Computed values

Calculations on GaAl2NP2 (Imm2) (pressure: 4.5 GPa) with r2SCAN meta-GGA yield a unit cell dimension a of 3.588 Å, a b lattice parameter of 10.81 Å, a lattice constant c of 4.989 Å, a ρ_calc of 3.424 g/cm^3, a mean nearest-neighbour (NN) spacing of 2.047 Å and a shortest Al–neighbor distance in the first coordination shell of 1.867 Å.